HfI3 adsorbed on Hf/N-terminated HfN(100) by rev-vdW-DF2 -> shortest interfacial Hf–N bond, adsorbate Hf to surface N 2.12 angstrom, shortest bond from adsorbate Hf to surface Hf 3.11 angstrom, shortest interfacial I–Hf bond, adsorbate I to surface Hf 2.97 angstrom, r_max(Hf–I), adsorbate-internal bonds 2.94 angstrom